Simulation summary

Compound & Space group & System & Theory & Result \\
\hline
FeCoNi & Imm2 & neutral Fe vacancy, 27-atom cell & DFT (r2SCAN) & D(E) averaged from about 0.4 eV below to about 0.4 eV above EF 0.816 states/eV per atom; spin polarisation of the electronic states near the Fermi level -66.23 %; maximum spin magnetic moment on a single atom 2.891 μB \\
ordered Ta₀.₅Nb₀.₅Al₃ & P4/mmm & Hg atom occupying an Al lattice site (next to 8 Al and 4 Ta), substituted fraction x = 1/24 & DFT (PBE) & D(E) averaged from about 0.4 eV below to about 0.4 eV above EF 0.204 states/eV per atom \\
LaIrSi₃ & I4mm & - & revTPSS & D(E) averaged from about 0.4 eV below to about 0.4 eV above EF 0.313 states/eV per atom \\
CaCu5-type LaNi5 & P6/mmm & K substituting for La, 25% K & SCAN & D(E) averaged from about 0.4 eV below to about 0.4 eV above EF 0.825 states/eV per atom; spin polarisation of the electronic states near the Fermi level -57.54 %; M_tot per cell 8.268 μB; maximum spin magnetic moment on a single atom 0.542 μB \\
Al₆CoNi₂ & P3̄1m & - & DFT (PBE) & D(E) averaged from about 0.4 eV below to about 0.4 eV above EF 0.576 states/eV per atom \\
Ti₂CSn MAX phase & - & vanadium atom occupying a Ti lattice site, at a (0001) biaxial strain of +1.6% (ordered structure's axes), site fraction 1/16 & DFT (r2SCAN) & D(E) averaged from about 0.4 eV below to about 0.4 eV above EF 0.513 states/eV per atom \\
PdNi & C2/m & - & revPBE & D(E) averaged from about 0.4 eV below to about 0.4 eV above EF 1.415 states/eV per atom; spin polarisation of the electronic states near the Fermi level -61.83 %; maximum spin magnetic moment on a single atom 0.799 μB \\
α-nickel sulphide & P6₃/mmc & Cu atom occupying a Ni lattice site, 16.7% Cu-doped & DFT (r2SCAN) & D(E) averaged from about 0.4 eV below to about 0.4 eV above EF 0.682 states/eV per atom \\
Zr₃C₂N & P6₃22 & - & DFT (r2SCAN) & D(E) averaged from about 0.4 eV below to about 0.4 eV above EF 0.281 states/eV per atom \\
ordered Hf₀.₂₅Zr₀.₇₅N & P3̄m1 & Ti atom occupying a Zr lattice site (site 1 of 3), 16.7% Ti-doped & LDA (VWN) & D(E) averaged from about 0.4 eV below to about 0.4 eV above EF 0.277 states/eV per atom \\
Ti₆CN₅ & P1̄ & B atom occupying a N lattice site (site 1 of 3), substituted fraction x = 1/10 & DFT (LDA) & D(E) averaged from about 0.4 eV below to about 0.4 eV above EF 0.360 states/eV per atom \\
CuAl2-type Ta₂Ni & - & Co atom occupying a Ni lattice site, 25% Co-doped & LAK & D(E) averaged from about 0.4 eV below to about 0.4 eV above EF 0.820 states/eV per atom \\